Ga2RuSc4Mg (R-3m, #166)
functional: AM05
DOS near E_F (about ±0.4 eV): 0.482 states/eV per atom